Simulation summary

When the band of the Si-N stretch of NH2 bonded to Si (3 modes per cell) at the reacting site after the step N-H* + MoO2Cl2 → N-MoO2Cl* + HCl on NH2/H-terminated Si(100)-(2×1) (one of each per dimer, all NH2 on the same side of the dimer row) (cell area 1.2 nm²) is calculated with DFT-PBEsol (remark: the product may have lower forms), the intensity-weighted mean harmonic frequency is 783 1/cm.
We ran rev-vdW-DF2 on an ordered monolayer of the carboxylic acid C13H23F3O2 (R-COOH → RCOO* + H*, R = 12,12,12-trifluorododecyl, H* on a surface anion) on bare rutile SnO2(110) (4.66 molecules per square nanometre, with 2 in the computational cell) (remark: this kind of calculation missed its lab check; sensitive to the slab's thickness; not every molecule is bonded to the surface; protons moved, so the layer isn't quite the equation's product) and found that its monolayer thickness (top atom of the uncoated surface to top atom of the molecules, excluding H) is 15.4 Å.
When a Ga atom (neighbours O at 1.85, 1.86, 2.06 and 2.11 Å; H at 1.62 Å; nearest metal In at 3.07 Å; 1.62 Å from the defect) at an O vacancy holding two H (charge 0; as two H on metals; the missing O was bonded to 3 In and 1 Ga; nearest metals Ga at 1.8 Å, In at 2.3 Å, In at 2.4 Å, In at 2.5 Å and In at 3.6 Å) in amorphous phase of In-Ga-Zn-O with 10:1:1 cation stoichiometry is calculated with HSE06 ΔSCF on r2SCAN geometries (remark: not checked against measurements; a learned potential made the glass; includes a lasting rearrangement of the glass), the Ga 2p chemical shift in binding energy, referenced to the average of all Ga sites in the defect-free film is -0.03 eV.
We ran DFT (r2SCAN) on a Ga atom (neighbours O at 1.84, 1.88, 1.94 and 1.94 Å; nearest metal Ga at 3.17 Å; 1.95 Å from the defect) at an O vacancy (charge +2; the missing O was bonded to 2 Ga and 2 Zn; nearest metals Ga at 2.0 Å, Zn at 2.4 Å, Ga at 2.8 Å, Zn at 2.9 Å and Zn at 3.3 Å) in amorphous phase of In-Ga-Zn-O with 1:4:1 cation stoichiometry (remark: not checked against measurements; a learned potential made the glass; without the cell's charged background, about 0.2 eV higher per unit of positive charge; with the core hole its sign may differ) and found that its initial-state Ga 1s binding energy relative to the average for gallium in the defect-free film is 0.82 eV and its initial-state Ga 1s core-level shift (CLS) from the same atom's binding energy in the pristine structure is 0.46 eV.
We ran hybrid DFT (HSE06) on a defect pair of fluorine substituting for oxygen and yttrium substituting for titanium in anatase TiO2 (I41/amd) (charge +1, spin 1/2, about C2v symmetry, nucleus: O with 3 Ti at 1.92 to 1.99 Å, 2.69 Å from the atom with the most spin, mean of 4 alike) (remark: a lower, rearranged state exists) and found that its ¹⁷O isotropic hyperfine coupling constant is -9.53 MHz, its anisotropic part b of the ¹⁷O hyperfine interaction (A∥ = a_iso + 2b) is -6.26 MHz, its integrated spin magnetization in the atom's Voronoi volume is 0.035 electrons, its s contribution to the site's PAW-sphere spin magnetisation is 0.001 electrons and its p-projected spin magnetization within the atom's PAW sphere is 0.031 electrons.
We ran DLPNO-CCSD(T)/CBS//B3LYP-D4 plus ωB97M-V/SMD solvation on the aqueous cleavage of the Si-H bond of SiH(NH2)2-H (a cluster model of hydrogen-rich nitride or polysilazane) by water (3 additional explicit water molecules, pure water, associative pathway, not the lowest one found) (remark: this method missed its lab check) and found that its ΔG‡ at 25 °C (maximum rise in G from the reactants or any prior minimum) is 92.5 kJ mol⁻¹.
When Sc on Al's site next to Sc on Al's site in wurtzite AlN (P63mc) (charge 0, atom: Sc with 5 N at 2.04 to 2.88 Å, part of the defect) is calculated with PBEsol ΔSCF on r2SCAN geometries (remark: such values missed their lab check, which had only other elements), the Sc 2p binding energy minus that of scandium substituting for aluminum in charge state 0 is -0.07 eV.
When O_i in a-Ga-Zn-O (Ga:Zn = 1:5) (site in which it sits as a peroxide ion with charge 0, the two O atoms having Zn neighbours at 2.02, 2.03, 2.10 Å and at 1.96, 2.16 Å respectively, Fermi level at E_CBM, μ_O = ½E_tot(O2)) is calculated with HISS (remark: a learned potential made the glass; not checked against measurements, and a related check on crystals missed; one site in one model), the formation energy of the defect in the 0 charge state is 0.65 eV.
We ran RPBE on r2SCAN geometries on the recoil ejection of AlF from the surface of F-modified Al(111) (4.8 F nm⁻² added to the bare surface) (kick along the outward normal to the group AlF as a whole with ligands that it shared with its neighbours, which has 8 Al-Al and 1 F-Al bonds to the surface and whose Al lies 4.36 Å below the highest atom, 0.83 nm² cell at 0 K) (remark: the same calculation in r2SCAN missed its lab check on differences between elements' cohesive energies) and found that its energy cost of removing a neutral AlF group with both fragment and surface held rigid is 4.03 eV.
When lattice diffusion of Pd in fcc Rh is calculated with DFT-PBEsol (remark: the same calculation in r2SCAN missed its lab check), the energy difference between substitutional Pd and the most stable state of Pd there is 0.00 eV and the E(Pd_Rh + V_Rh pair) − E(most stable Pd state there) is 1.94 eV.
When the reaction Ru(CH3C(O)CC(CH3)O)(acac)* → Ru(acac)* + CH3C(O)CC(CH3)O* on Al-terminated RuAl(100) (acac: acetylacetonate) is calculated with rev-vdW-DF2 (remark: this method missed its lab check), the activation energy from the adsorbed reactant is 1.27 eV.
We ran DFT (r2SCAN) on cleavage along the (110) plane of TaN (Fm-3m) (cleaved between atomic layers 1.55 Å apart, each surface terminated by both Ta and N) (remark: in r2SCAN the structure is unstable, or nearly so, even before it's strained; r2SCAN probably overstates the clean faces' magnetism) and found that its rigid decohesion energy at an opening of 0.15 Å is 0.191 J/m2, its rigid decohesion energy at an opening of 0.3 Å is 0.635 J/m2, its rigid decohesion energy at an opening of 0.45 Å is 1.187 J/m2, its rigid decohesion energy at an opening of 0.49 Å is 1.339 J/m2, its rigid decohesion energy at an opening of 0.6 Å is 1.756 J/m2 and its rigid decohesion energy at an opening of 0.8 Å is 2.455 J/m2.
When the silicon interstitial in ordered Mg0.125Zn0.875Se (F-43m) (alloy with an ordered atomic arrangement) is calculated with r2SCAN with HSE06 band edges (remark: a lower state may be missing; the guest may have taken a host atom's site; an unsure finite-size correction), the ZPL (e⁻ capture at q = +4) is 1.39 eV, the reorganization energy for electron capture by the q = +4 defect is 0.64 eV and the classical energy barrier to non-radiative electron capture by the defect in charge state +4 is 0.22 eV.
We ran r2SCAN on r2SCAN+rVV10 geometries on a surface Si atom (bonded to Si and 2 Ge, and to Cl and Ti of the adsorbate; 0.7 Å below the adsorbate-free surface's top heavy atom) beside reacted TiCl4 (split into Cl3Ti (on Ge and Si) and Cl (on Si)) on clean Si0.5Ge0.5(100)-p(2×2) with buckled dimers (at a coverage of 0.82/nm²) (remark: one random arrangement of the alloy; other products may be lower) and found that its ground-state Bader charge of Si is 0.36 e and its Bader charge on core-ionised Si, counting the hole's positive charge is -0.39 e.
When an extra Al atom on the surface of free-standing puckered monolayer GeS is calculated with rev-vdW-DF2 (remark: such values missed their lab check), the ε(+/2+) − Ev is -0.86 eV, the Ec − ε(+/2+) is 2.51 eV and the charge-state transition energy E(+2/+1) on the absolute vacuum scale is -6.02 eV.
When Na-Sc codoped zincblende ZnO with 8.33% and 8.33% of the cations replaced, respectively (stress-free, Zn40Na4Sc4O48 SQS supercell, one configuration) is calculated with HSE06 on r2SCAN+rVV10 geometries (remark: not checked against measurements), the total energy difference with respect to the wurtzite phase is 22.2 meV per formula unit.
When an Al atom (bonded to 8 Ti at 2.63 to 2.84 Å and 1 Nb at 2.65 Å; bonded to the added Nb; 0.3 Å into the electrode from the electrode's outer plane) at Nb on Hf's site (2.2 Å into the monoclinic HfO2(001) from the electrode's outer plane) in a stack of monoclinic HfO2(001) sandwiched between Ti3AlC(001) electrodes is calculated with DFT (r2SCAN) (remark: one small model of the interface; the stack's own moments are left out), the ground-state Bader charge of Al is -0.71 e.
When the gas-phase reaction Ir(C2H4)(acac) + SiH2Cl2 → Ir(SiH2Cl)(C2H4)(acac)Cl (acac: acetylacetonate) is calculated with ωB97X-D3(BJ), the Hirshfeld charge of the iridium atom in the product is 0.22 e.
We ran LDA + Kubo-Greenwood on PBEsol geometries on Cu randomly substituted for Co in CoSi2 (Fm-3m) (c = 12.1/100 per lattice site, or 36% relative to Co sites only, static ions, directional average) and found that its residual (zero-temperature) resistivity is 25.0 μΩ-cm and its specific residual resistivity of the defects ρ0/c is 2.1 μΩ cm per % of sites.
We ran DFT (r2SCAN) on an O atom (of a hydroxyl; neighbours Ga at 1.90 Å (which has 4 O), Zn at 2.03 Å (4 O), Zn at 2.15 Å (5 O); H at 1.022 Å; 1.02 Å from the defect) at interstitial H (charge -1; as a hydroxyl; nearest metals Ga at 2.3 Å, Zn at 2.4 Å, Zn at 2.5 Å, Zn at 2.6 Å and In at 2.6 Å) in a-InGaZnO4 obtained at a quenching rate of 3 K ps⁻¹ (remark: not checked against measurements; a learned potential made the glass; it may ionize in a larger cell; metals trap two of the electrons, and in HSE06 such forms are almost never as stable as charge +1; without the cell's charged background, about 0.2 eV higher per unit of positive charge; with the core hole its sign may differ) and found that its initial-state O 1s binding energy relative to the average for oxygen in the defect-free film is 0.29 eV and its initial-state O 1s core-level shift (CLS) from the same atom's binding energy in the pristine structure is 0.90 eV.
We ran RPBE on a defect pair of indium on a lattice site and nitrogen on a lattice site in diamond-cubic Ge (at the measured lattice, charge 0, C3v symmetry, local vibrational mode: the highest of 2, 2-fold degenerate) and found that its ω_harm (64-site cell, 1 k-point) is 425 1/cm.
We ran RPBE//rev-vdW-DF2 on the reaction TiCpCl3* + Si* → TiCpCl2* + SiCl* on Si/Ti-terminated Ti5Si3(0001) (remark: the program warned about an electronic state) and found that its activation energy relative to the separately adsorbed reactants is 1.73 eV.
When Au impurity in IrSi (Pnma) (element-rich limits at μi = μi(pure element) or where a vacancy formation energy reaches zero, other compounds neglected) is calculated with optB86b-vdW on r2SCAN geometries (remark: the same calculation in r2SCAN missed its lab check), the activation energy for Si-vacancy-mediated diffusion at equilibrium under Ir-rich conditions, referenced to the most stable site is 3.63 eV and the activation energy for Si-vacancy-mediated diffusion at equilibrium under Si-rich conditions, referenced to the most stable site is 7.52 eV.
We ran rev-vdW-DF2//r2SCAN+rVV10 on the etch step *Al + *OH + HF(g) → *Al-F + H2O(g) (HF turning OH into H2O) on amorphous Al2O3 with 7.2 OH per nm² (1.11 nm² cell) (remark: not checked against measurements; one patch of a glass that a learned potential made; the surface is metastable, as it has a lower form) and found that its overall reaction energy at the most favorable site found, separated reactants to separated products is -0.68 eV.
We ran hybrid DFT (HSE06) on a defect pair of tin substituting for hafnium and tantalum substituting for hafnium in monoclinic HfO2 (P21/c) (total magnetization (μB): 0 for q = +1, 1 for q = 0, metastable minimum for q = 0) (remark: one charge is never the lowest (negative U)) and found that its ε(0/+) − Ev is 4.62 eV and its Ec − ε(0/+) is 1.10 eV.
We ran PBE0-D3(BJ)//ωB97X-D3(BJ) on the reactant complex of the gas-phase abstraction Cu(Me-amd) + NH2 → Cu(CH3NC(CH3)NCH2) + NH3 (doublet; Me-amd: N,N'-dimethylacetamidinate) (remark: not checked against measurements) and found that its enthalpy at 298 K with respect to the infinitely separated reactants is -242.7 kJ mol⁻¹.
When the gas-phase dissociation SiCl3(iPr-amd) → SiCl2(iPr-amd) + Cl (iPr-amd: N,N'-diisopropylacetamidinato) is calculated with PBE0-D3(BJ)//ωB97X-D3(BJ) (remark: not checked against measurements), the BDE(0 K) is 4.41 eV.
We ran DFT (r2SCAN) on heavily doped GaSb (F-43m) with 1.56% substitution of Sb by C ([C] = 2.7×10²⁰ cm⁻³) (without spin-orbit coupling, r2SCAN+rVV10 cell size and shape kept as before doping, periodically spaced neutral dopants) (remark: not checked against measurements) and found that its penetration of the Fermi level into the valence band is 0.154 eV and its distance of the Fermi level below the bottom of the conduction band is 0.556 eV.
When the band of the O-H stretch of weakly hydrogen-bonded OH bonded to Si (the lower in wavenumber of 2 such; one mode per cell) at the reacting site before the step O-HfBr3* + H → O-HfBr2* + HBr (earlier: HfBr4 binds at O-H and loses Br as HBr) on α-cristobalite SiO2(101) with 4.9 single silanols per nm² (1.6 nm² cell) is calculated with DFT-PBEsol (remark: not checked against measurements), the IR intensity per cell with the field normal to the surface is 140 km/mol.
When a Ga atom (with a share of the trapped electrons; neighbours O at 1.89, 1.90 and 1.90 Å; nearest metal In at 2.70 Å; 1.47 Å from the defect) at an O vacancy (charge 0; the missing O was bonded to 1 In and 2 Ga; nearest metals Ga at 1.5 Å, In at 1.5 Å, Ga at 2.5 Å, Ga at 3.3 Å and In at 3.4 Å) in amorphous In-Ga oxide (In:Ga = 1:2) is calculated with HSE06 ΔSCF on r2SCAN geometries (remark: not checked against measurements; a learned potential made the glass), the Ga 2p chemical shift in binding energy, referenced to the average of all Ga sites in the defect-free film is -0.61 eV.
When interstitial Si at the Si core of the 90° Shockley partial in SiC (F-43m) (Burgers vector 1/6⟨112⟩, line along ⟨110⟩, glide plane (111), core structure: glide set, with the double-period reconstruction, one defect per 12.3 Å of line) is calculated with DFT (r2SCAN) (remark: not checked against measurements; an electronic state is unsure), the charge transition level ε(+2/0) at the dislocation core, relative to the bulk VBM is 1.24 eV, the bulk defect level (+3/+2) above Ev is 1.28 eV and the bulk defect level (+2/0) above Ev is 1.42 eV.
We ran BEEF-vdW on rescaled rev-vdW-DF2 geometries on Rh in place of one Cu atom 2.1 Å below the Cu(111) surface (remark: the same calculation in rev-vdW-DF2 missed its lab check on pure metals) and found that its Rh_Cu defect formation energy with chemical potentials from solid Rh and solid Cu is 0.01 eV and its impurity segregation energy, E(this site) − E(same site type 4.1 Å deep) is 0.15 eV.